{"compound": "pristine In₀.₅Ga₀.₅As(110)", "system": "surface In atom (bonded to 3 As, and to Cl of the adsorbate; 0.5 Å below the adsorbate-free surface's top heavy atom) beside intact adsorbed HfCl4, areal coverage of 0.69 per square nanometer", "method": "PBEsol ΔSCF on r2SCAN+rVV10 geometries", "remark": "its lab check passed, but had no case like this; the alloy is an ordered stand-in; its calibration, in a metal, may not carry over", "In 3d5/2 BE (vs. E_vac of the adsorbate-free surface, one-point calibration to experiment) [eV]": 449.13}